DFT results

Formula, Space group, Method, Result
WCr4Ru, F-43m, DFT-r2SCAN, average volume of tungsten atoms by Bader partitioning 16.2 Å3; average volume of chromium atoms by Bader partitioning 10.5 Å3; average volume of ruthenium atoms by Bader partitioning 16.8 Å3
CuCr2O7·2H2O, P21/c, r2SCAN+U+rVV10, average volume of copper atoms by Bader partitioning 9.0 Å3; average volume of chromium atoms by Bader partitioning 7.2 Å3; average volume of oxygen atoms by Bader partitioning 15.5 Å3; average volume of hydrogen atoms by Bader partitioning 1.7 Å3
Cd3LiPS6, Cc, DFT-r2SCAN, average volume of lithium atoms by Bader partitioning 3.8 Å3; average volume of cadmium atoms by Bader partitioning 19.5 Å3; average volume of phosphorus atoms by Bader partitioning 10.0 Å3; average volume of sulfur atoms by Bader partitioning 29.5 Å3
Ti6Ba2O11N2, Cm, DFT-r2SCAN, average volume of barium atoms by Bader partitioning 23.8 Å3; average volume of titanium atoms by Bader partitioning 7.2 Å3; average volume of oxygen atoms by Bader partitioning 13.7 Å3; average volume of nitrogen atoms by Bader partitioning 14.5 Å3
In2Ba2O5, I-42m, DFT-r2SCAN, average volume of barium atoms by Bader partitioning 25.1 Å3; average volume of indium atoms by Bader partitioning 13.9 Å3; average volume of oxygen atoms by Bader partitioning 15.7 Å3
CoNbGe, Pnma, DFT-r2SCAN, average volume of niobium atoms by Bader partitioning 14.0 Å3; average volume of cobalt atoms by Bader partitioning 12.4 Å3; average volume of germanium atoms by Bader partitioning 15.5 Å3
Ga5CrHf, P4/mmm, DFT-r2SCAN, average volume of hafnium atoms by Bader partitioning 14.8 Å3; average volume of chromium atoms by Bader partitioning 12.4 Å3; average volume of gallium atoms by Bader partitioning 18.0 Å3
MgCoFe2Ti3P6O24, P1, r2SCAN+U, average volume of magnesium atoms by Bader partitioning 5.5 Å3; average volume of cobalt atoms by Bader partitioning 9.6 Å3; average volume of iron atoms by Bader partitioning 10.7 Å3; average volume of titanium atoms by Bader partitioning 7.7 Å3; average volume of phosphorus atoms by Bader partitioning 2.8 Å3; average volume of oxygen atoms by Bader partitioning 15.3 Å3
ScNaFr2F6, Fm-3m, DFT-r2SCAN, average volume of francium atoms by Bader partitioning 34.7 Å3; average volume of sodium atoms by Bader partitioning 9.1 Å3; average volume of scandium atoms by Bader partitioning 8.1 Å3; average volume of fluorine atoms by Bader partitioning 15.6 Å3
Al3Ga2Mg, C2/m, DFT-r2SCAN, average volume of magnesium atoms by Bader partitioning 6.5 Å3; average volume of gallium atoms by Bader partitioning 24.7 Å3; average volume of aluminum atoms by Bader partitioning 16.1 Å3
SnGaCl3, R-3, r2SCAN+rVV10, average volume of gallium atoms by Bader partitioning 24.0 Å3; average volume of tin atoms by Bader partitioning 26.1 Å3; average volume of chlorine atoms by Bader partitioning 29.9 Å3
CuFeSc2C, P4/mmm, DFT-r2SCAN, average volume of scandium atoms by Bader partitioning 11.0 Å3; average volume of iron atoms by Bader partitioning 15.9 Å3; average volume of copper atoms by Bader partitioning 23.9 Å3; average volume of carbon atoms by Bader partitioning 13.2 Å3